DFT results

Within DFT-r2SCAN, Ca2LaRuO6 in P21 is found to have a maximum local magnetic moment of 1.55 μB, a magnetisation μ_0M of 0.00 T and a lowest energy among non-FM spin configurations, referenced to FM of -15 meV per magnetic atom. Within Boltzmann transport at a constant relaxation time (r²SCAN's bands fitted to HSE06's, with spin-orbit coupling), ScSb3Te6 in #166 (temperature: 900, bands: hse06, doping: 19) is found to have a p-type Seebeck coefficient S (10¹⁹ cm⁻³, 900 K, CRTA) of 487 μV/K, a hole conductivity effective mass at 900 K and a carrier concentration of 10¹⁹ cm⁻³ of 1.05 m0, a N_v*K* (p-type, 10¹⁹ cm⁻³, 900 K) of 2.1, a p-type power factor maximised over carrier concentration at 900 K for a 10 fs scattering time of 36.1 μW/(cm K²), a maximum p-type power factor along the best axis at 900 K (τ = 10 fs) of 43.5 μW/(cm K²) and a p-type power factor anisotropy at 900 K (best-axis peak over worst-axis value at the same doping) of 2.0. Within DFT-HSE06, ordered Mg0.2Hg0.8Te in #119 (temperature: 300) is found to have a relative contribution of four-phonon processes to the scattering of heat-carrying modes at room temperature, from the Boltzmann transport equation with HSE06 of 36.4 % and a κ-weighted median phonon MFP (HSE06, BTE, 300 K) of 46.2 nm. Within r²SCAN+U, FeCr(PO4)2 in P21/m is found to have a total magnetic moment per atom of 0.00 μ_B/atom. Sr3MgIn in #63 was studied in r²SCAN+rVV10, where its enthalpy of formation equals -0.26 eV per atom. Within DFT-r2SCAN, Lu3MgC in #221 is found to have a K_0 of 77 GPa. Within DFT-r2SCAN, a (1 0 1)-oriented BaMg2F6 surface in #123 is found to have a surface energy of 0.51 J m-2. Cu2CdSiTeSe3 in Cm was studied in a fit to the RPA's screening (on r²SCAN's bands), where its inverse screening radius equals 1.21 Å⁻¹.